silanol-terminated SiO2 (α-cristobalite, (101) face) with 4.9 single ≡Si–OH sites per nm², N atom (in C9H27N3Sn; bonded to H, 2 C and Sn; donating an H bond to O) of reacted Sn(iPr)(NMe2)3 (turned into C9H27N3Sn (with H2 from the slab, on O)), adsorption density 0.61 nm⁻² / r2SCAN on r2SCAN+rVV10 geometries (remark: other products may be lower) / Bader charge of N (ground state): -1.24 e / Bader charge of N (with the core hole, counting its charge): -1.21 e / adsorbate's gain of Bader electrons with the core hole (which overstates the charge transfer): 0.13